Formula & Space group & Method & Remark & Result \\
\hline
Cs2BiReO6 & P-1 & r2SCAN meta-GGA & - & volume 22.9 Å³ per atom \\
rhombohedral Ba2 P1 & #166 & phonons alone in PBEsol, at 300 K & - & mean free path of electrons at 300 K 19.0 nm \\
tetragonal Ga1 In1 Se4 Zn1 & #82 & r2SCAN meta-GGA & - & volume 25.7 Å³ per atom \\
tetragonal Ba2 O6 Sm1 Ta1 & #87 & HSE06 hybrid DFT & 4f levels left out & computed band gap 5.08 eV \\